Calculated properties

Formula & Symmetry & Case & Theory & Remark & Result \\
\hline
La$_{2}$SrS$_{2}$F$_{4}$ & #139 & $\mathrm{V_{La}}$ & r²SCAN with HSE06 band edges & - & (1+/3+) CTL above the VBM 0.54 eV; (1+/3+) CTL below the CBM 2.21 eV; (1-/1+) CTL above the VBM 1.21 eV; (1-/1+) CTL below the CBM 1.54 eV; (3-/1-) CTL above the VBM 1.44 eV; (3-/1-) CTL below the CBM 1.31 eV \\
Sn$_{2}$RuNiNb$_{2}$ & #122 & small electron polaron & r2SCAN & no self-trapped carrier was found & self-trapping energy E$_{ST}$ 0.00 eV \\
Ta$_{12}$O$_{29}$ & #12 & (001) surface plane, terminated by 2 O, with O, 2 O and 3 Ta beneath & r2SCAN & - & isotropic part of the surface stress tensor (positive for tension) 3.5 N/m \\
ZnCdTe$_{2}$ & #160 & $\mathrm{Te_{Zn}}$, in the growth environment that most promotes this defect & r²SCAN+rVV10 with HSE06 band edges & - & defect formation energy at the valence band maximum (q = +2) 1.20 eV; defect formation energy at the valence band maximum (q = +1) 1.18 eV; defect formation energy at the valence band maximum (q = 0) 1.54 eV; defect formation energy at the valence band maximum (q = -1) 2.69 eV; defect formation energy at the valence band maximum (q = -2) 3.88 eV \\
Zn3Se2S & Cc & Cr on Zn's site, site 4a at 0.02 0.42 0.01, in the growth that favours it most & r²SCAN with HSE06 band edges & - & formation energy for E$_{F}$ in the middle of the band gap 0.96 eV \\
FeB$_{2}$O$_{4}$ & #2 & (001) surface plane, O-terminated, with B beneath, from the bulk band edges & HSE06 & - & ionisation energy 6.64 eV \\
Mo$_{2}$K$_{3}$Br$_{9}$ & #176 & (10$\bar{1}$1) surface plane, Br-terminated, with K beneath & r²SCAN+U+rVV10 & - & energy of occupied surface states above the valence band maximum 0.28 eV; unoccupied surface-state depth (E$_{c}$ − E$_{ss}$) 0.16 eV; isotropic part of the surface stress tensor (positive for tension) -0.1 N/m \\
Cu4Ga3AlSe8 & P1 & (112) surface, ending in Cu2Ga2Se4 over Cu2GaAlSe4, from the bulk band edges & HSE06 & - & electron affinity χ 4.13 eV \\
Nd$_{4}$Na$_{5}$Si$_{4}$O$_{16}$F & #82 & $\mathrm{V_{F}}$ & HSE06 & further charges may be stable; 4f levels left out & (0/1+) CTL above the VBM 4.98 eV; donor ionization energy (0/1+) 1.34 eV; acceptor ionization energy (1-/0) 5.73 eV; (1-/0) CTL below the CBM 0.60 eV \\
Cu$_{2}$AgSbTe$_{4}$ & #121 & (101) surface plane, terminated by a half-occupied layer of Ag, with Te beneath & r²SCAN+rVV10 & - & perpendicular relaxation of the outermost silver atoms away from the slab's central plane -1.61 Å \\
Al0.25Sc0.75F3 & R-3c & random alloy & r2SCAN & - & alloy formation energy relative to the end members 12.1 meV per atom; regular-solution interaction parameter 0.258 eV per shared site; ρ 2.93 g/cm³; (V − V$_{Vegard}$)/V$_{Vegard}$ -5.2 % \\
CaBa$_{4}$S$_{5}$ & #166 & (10$\bar{1}$7) surface plane, terminated by a half-occupied layer of Ca, with S beneath & r²SCAN+rVV10 & - & surface energy per unit area 0.61 J/m2 \\
ordered ferroelectric hafnium zirconate & - & $\mathrm{V_{O}}^{0}$ (on the site with bonds of Hf 2.04, Hf 2.14, Zr 2.17 Å), q=0 & r2SCAN & this method missed its lab check & formation energy with respect to 1/2 O$_{2}$ in the gas phase 6.71 eV \\
CuAu-I ordered GaInAs$_{2}$ & - & nearest-neighbor $\mathrm{C_{As}}$–$\mathrm{Si_{In}}$ pair, ordered alloy & HSE06 & C_As–Si_In(0) can rearrange into a lower defect; shallow levels aren't counted & lowest-energy charge state throughout the bandgap 0 e \\
bixbyite diindium trioxide & - & nearest-neighbor $\mathrm{V_{O}}$–$\mathrm{H_{i}}$ pair & HSE06 & - & metastable (2+/3+) CTL above the VBM 2.26 eV; metastable (2+/3+) CTL below the CBM 0.34 eV \\
Ba5Cd2Sb4O2 & C2/m & (001) surface, ending in Ba over O, from the bulk band edges & HSE06 & - & ionisation energy 2.19 eV \\
Al$_{7}$Ag$_{2}$Sr$_{3}$ & #166 & (0001) surface plane, terminated by a half-occupied layer of Al, with Sr beneath & r2SCAN & - & surface energy per unit area 0.77 J/m2 \\
Cd$_{4}$Te$_{3}$Se & #215 & $\mathrm{H_{i}}$, in the growth environment that most promotes this defect & r²SCAN+rVV10 with HSE06 band edges & - & defect formation energy at the valence band maximum (q = +1) 0.80 eV; defect formation energy at the valence band maximum (q = -1) 3.33 eV \\
AsS2 & C2 & - & r²SCAN+rVV10 & - & energy cost of exfoliation per unit area (ΔE$_{exf}$) 17.0 meV/Å^2; E$_{exf}$ 84 meV per atom; monolayer ionization potential 5.90 eV; single-layer electron affinity 3.41 eV \\
Ca$_{5}$Sb$_{3}$ & #193 & (0001) surface plane, Ca$_{3}$Sb$_{3}$-terminated, with 2 Ca beneath & r²SCAN+rVV10 & - & electron work function 3.49 eV \\
Ag$_{3}$K$_{3}$As$_{2}$ & #166 & $\mathrm{Ba_{K}}$, Wyckoff position 6c at (0, 0, 0.41), growth conditions giving the defect its lowest formation energy & r²SCAN+rVV10 with HSE06 band edges & - & formation energy for E$_{F}$ in the middle of the band gap 0.31 eV \\
K3Al2As3 & P21/m & Pr on K's site, site 2e at 0.03 0.25 0.15 & r²SCAN+rVV10 with HSE06 band edges & further charges may be stable; 4f levels left out & (1+/2+) CTL above the VBM 1.21 eV; (1+/2+) CTL below the CBM 0.88 eV; (0/1+) CTL above the VBM 1.61 eV; donor ionization energy (0/1+) 0.48 eV \\
Cu$_{2}$GeSeS$_{2}$ & #44 & (010) surface plane, Cu-terminated, with S beneath & r2SCAN & - & surface energy per unit area 0.41 J/m2 \\
CuLa$_{2}$CsSe$_{4}$ & #63 & (001) surface plane, Se-terminated, with La beneath, from the bulk band edges & r²SCAN+rVV10 & - & electron affinity χ 3.86 eV \\
β-tin(II) tetraborate & - & - & r2SCAN & - & heat of formation -2.37 eV per atom \\
α-calcium pentafluoroaluminate & - & $\mathrm{F_{i}}$, in the growth environment that most promotes this defect & r²SCAN with HSE06 band edges & - & formation energy for E$_{F}$ in the middle of the band gap -0.02 eV \\
CuPS$_{3}$ & #136 & - & r2SCAN & - & cell volume per atom 21.1 A^3/atom \\
baddeleyite-type hafnium(IV) oxide & - & nearest-neighbor $\mathrm{Mg_{Hf}}$–$\mathrm{Y_{Hf}}$ pair & PBE0 & - & acceptor ionization energy (1-/0) 1.40 eV; (3-/1-) CTL above the VBM 1.99 eV \\
AlGeP & #156 & $\mathrm{S_{P}}$, Wyckoff position 1b at (1/3, 2/3, 0.08), growth conditions that minimize the defect formation energy & r²SCAN with HSE06 band edges & further charges may be stable & formation energy for E$_{F}$ in the middle of the band gap 0.70 eV \\
Sn$_{2}$ZnBeAs$_{4}$ & #121 & (001) surface plane, terminated by a half-occupied layer of BeZn, with 2 As beneath, from the bulk band edges & r2SCAN & - & ionisation energy 5.24 eV \\
VTaO$_{5}$ & #14 & $\mathrm{F_{O}}$, Wyckoff position 4e at (0.01, 0.52, 0.26) & r²SCAN with HSE06 band edges & further charges may be stable & ZPL energy for hole capture by the 0 charge state 3.16 eV; relaxation energy for hole capture in charge state 0 0.82 eV; mean energy of the phonons coupled to hole capture by a centre of charge 0 101 meV; S (Huang–Rhys, lower bound) for h⁺ capture at q = 0 8.1; classical activation energy for non-radiative capture of a hole by the defect with charge 0 1.67 eV; PL band maximum ħω_max for radiative capture of a VBM hole in charge state 0 2.34 eV \\
K$_{2}$Rb$_{2}$OI$_{2}$ & #139 & $\mathrm{V_{I}}$ & r²SCAN+rVV10 with HSE06 band edges & - & photoluminescence linewidth at room temperature for recombination of a conduction-band electron with the defect in charge state +1 0.39 eV \\